Calculated properties

## Pd12Sn3Sb (space group P4/mmm)
r2SCAN results
interband ε2 (0.5 eV): 33
interband ε2 (0.75 eV): 32
interband ε2 (1 eV): 44
interband ε2 (1.25 eV): 59
interband ε2 (1.5 eV): 50
interband ε2 (2 eV): 33

## C14H14Zr (space group Cc)
r²SCAN+rVV10 results
formation energy: 0.0 eV per atom